First-principles data

Within r2SCAN meta-GGA, ZB indium phosphide (under biaxial strain of -1% in the (110) plane) is found to have a computed bandgap of 1.05 eV. As measured, unstrained InP (zinc blende, F-43m) has a band gap of 1.34 eV (300 K).
tetragonal MgCdGe<sub>2</sub>P<sub>4</sub> (I-4) (at the lattice parameters of MgCdSi<sub>2</sub>P<sub>4</sub>) was studied in HISS, where its computed smallest direct gap equals 2.214 eV.